Sr<sub>3</sub>NiPtO<sub>6</sub> (No. 167)
functional: r2SCAN+U
modulus of rigidity: 63.8 GPa
Young modulus: 163 GPa
Poisson coefficient: 0.28
crystallographic density D<sub>x</sub>: 6.84 g/cc
modulus of hydrostatic compression: 121 GPa
universal anisotropy index (5G_V/G<sub>R</sub> + K<sub>V</sub>/K<sub>R</sub> − 6): 0.18

MnPd<sub>3</sub>Au<sub>2</sub> (No. 65)
functional: r²SCAN
interband part of Im ε(ω) at a photon energy of 3 eV: 13
interband part of Im ε(ω) at a photon energy of 5 eV: 5.1

La<sub>3</sub>SnO (No. 65)
functional: r2SCAN+rVV10
principal component of the electric field gradient at the tin site: 7.73 ×10²¹ V/m²
η of the EFG at Sn: 0.43
principal component of the electric field gradient at the oxygen site: -2.60 ×10²¹ V/m²
η of the EFG at O: 0.04
O quadrupolar coupling constant C<sub>Q</sub> (absolute value): 1.61 MHz
highest nuclear quadrupole resonance frequency of oxygen: 0.483 MHz

Pt (No. 139)
functional: r²SCAN
reflectivity at 450 nm: 75 %
reflectivity at 550 nm: 79 %
reflectivity at 633 nm: 83 %
reflectivity at 650 nm: 84 %

K<sub>2</sub>NiNp<sub>3</sub>O<sub>12</sub> (No. 12)
functional: r²SCAN
electron effective mass along [010]: 25 m₀

Ba<sub>3</sub>Cu<sub>2</sub> (No. 164)
functional: r²SCAN
Re(ε) at 633 nm: -2.7
ε″(633 nm): 5.3

Sb<sub>3</sub>Te<sub>2</sub>Se<sub>2</sub> (No. 12)
functional: r2SCAN+rVV10
absorption cross section per particle volume (C<sub>abs</sub>/V) for a small sphere immersed in water, 400 to 700 nm: 10 μm²/μm³
absorption cross section per particle volume (C<sub>abs</sub>/V) for a small sphere immersed in water, 700 to 1350 nm: 3.7 μm²/μm³

K<sub>3</sub>Sc<sub>2</sub>InO<sub>6</sub> (No. 12)
functional: r²SCAN
K 3p orbital occupancy per atom: 6.0
centroid of the occupied K 3p PDOS (E<sub>VBM</sub> = 0): -12.22 eV
Sc 3d orbital occupancy per atom: 1.2
centroid of the occupied Sc 3d PDOS (E<sub>VBM</sub> = 0): -1.82 eV
In 5s orbital occupancy per atom: 0.6
centroid of the occupied In 5s PDOS (E<sub>VBM</sub> = 0): -4.77 eV

Li<sub>2</sub>MnRhO<sub>6</sub> (No. 5)
functional: r²SCAN
net magnetic moment μ: 0.00 μ_B/atom

La<sub>4</sub>YBi<sub>5</sub> (No. 87)
functional: r2SCAN+rVV10
Bi 6p orbital occupancy per atom: 3.8
occupied Bi 6p band centre relative to E<sub>F</sub>: -1.80 eV

RhPd7Cu4 (P-1)
functional: r²SCAN
d<sub>NN</sub>(Pd–Cu): 2.61 angstrom
d<sub>NN</sub>(Rh–Pd): 2.68 angstrom

BaAg2AlS4 (I222)
functional: r²SCAN
unscreened free-carrier plasma energy ħω_p: 1.95 eV
lowest principal unscreened plasma frequency: 1.87 eV
lowest-energy plasmon: 14.15 eV
solar absorptance of an opaque sample: 79 %
visible light transmittance of a 10 nm film: 86 %
hyperbolic spectral bandwidth Δ(ħω): 0.00 eV

ZnIn<sub>3</sub> (No. 166)
functional: r²SCAN
DOS at the Fermi level: 0.37 per eV per atom

MnSiO<sub>3</sub> (No. 60)
functional: HSE
calculated minimum direct band gap: 4.23 eV

HfRhPtCu (Pmmm)
functional: r²SCAN
ω<sub>p</sub>: 2.90 eV
RMS Fermi velocity: 5.83 ×10⁵ m/s
bulk resistivity × electron mean free path: 38.8 ×10⁻¹⁶ Ω m²
min. plasma freq.: 2.79 eV
largest principal plasma frequency: 3.03 eV
figure of merit ρλ along the optimal transport axis: 38.3 ×10⁻¹⁶ Ω m²

Rb<sub>2</sub>V<sub>3</sub>F<sub>8</sub> (No. 12)
functional: HSE
max abs(m) in V atomic spheres: 2.27 μ_B

Cs<sub>2</sub>AcPaS<sub>4</sub> (No. 10)
functional: r2SCAN+rVV10
net magnetic moment μ: 0.00 μ_B/atom

FeP<sub>4</sub>O<sub>11</sub> (No. 14)
functional: r2SCAN+U
formation energy per atom: -2.27 eV per atom

CrCuAu<sub>6</sub> (No. 123)
functional: r²SCAN
formation energy per atom: -0.04 eV per atom

Ca<sub>3</sub>SbP (No. 12), 121Sb Mössbauer spectroscopy
functional: r2SCAN+rVV10
isomer shift (IS) at the Sb site relative to InSb: 1.55 mm/s
quadrupolar coupling constant at the Sb nucleus: -1.69 mm/s
principal component of the electric field gradient at the antimony site: 3.85 ×10²¹ V/m²
η of the EFG at Sb: 0.91

WFeSn (No. 216), 57Fe Mössbauer spectroscopy
functional: r²SCAN
Fe isomer shift relative to α-Fe: -0.15 mm/s
Fe Mössbauer ΔE<sub>Q</sub>: 0.00 mm/s

SrAuCd (No. 62)
functional: r²SCAN
hyperbolic spectral bandwidth Δ(ħω): 0.00 eV
absorptive part ε<sub>2</sub> of the interband dielectric function averaged from 800 to 2500 nm: 33

Bi<sub>3</sub>AuO<sub>6</sub> (No. 10)
functional: r²SCAN
electron effective mass m*: 1.20 m₀

TbZnPO (No. 166)
functional: r²SCAN
remark: 4f levels left out
calculated minimum direct band gap: 1.64 eV

K<sub>2</sub>O<sub>2</sub> (No. 71)
functional: r²SCAN
hole effective mass along the b axis: 4.2 m₀
a-axis hole effective mass: 4.9 m₀
hole mass parallel to the c-axis: 8.5 m₀

Ti6VGa5 (P2/m)
functional: r²SCAN
Ti 3d orbital occupancy per atom: 2.9
occupied Ti 3d band centre relative to E<sub>F</sub>: -1.60 eV
V 3d orbital occupancy per atom: 3.9
occupied V 3d band centre relative to E<sub>F</sub>: -1.52 eV
Ga 4s orbital occupancy per atom: 1.1
occupied Ga 4s band centre relative to E<sub>F</sub>: -6.94 eV

Ni2TmGe2 (I4/mmm, #139)
functional: r²SCAN
K<sub>0</sub>: 135 GPa

Sr3Si4 (P42/mnm)
functional: r²SCAN
energy above the convex hull: 20 meV/atom
atomization energy per atom: 3.91 eV per atom
crystallographic density D<sub>x</sub>: 3.28 g/cc

SrCuS<sub>2</sub> (No. 129)
functional: r²SCAN
absorption cross section per particle volume (C<sub>abs</sub>/V) for a small sphere immersed in water, 400 to 700 nm: 11 μm²/μm³
absorption cross section per particle volume (C<sub>abs</sub>/V) for a small sphere immersed in water, 700 to 1350 nm: 19 μm²/μm³

NbNi8 (I4/mmm)
functional: r²SCAN
formation energy per atom: -0.10 eV per atom

La<sub>3</sub>RhIn<sub>3</sub>Ge<sub>2</sub> (No. 189)
functional: r²SCAN
CIE L*: 76
color coordinate a*: 4
b* value: -1
CIELAB chroma: 4

Ni<sub>8</sub>Ga<sub>2</sub>P (No. 71)
functional: r²SCAN
absorption cross section per particle volume (C<sub>abs</sub>/V) for a small sphere immersed in water, 400 to 700 nm: 21 μm²/μm³
absorption cross section per particle volume (C<sub>abs</sub>/V) for a small sphere immersed in water, 700 to 1350 nm: 4.6 μm²/μm³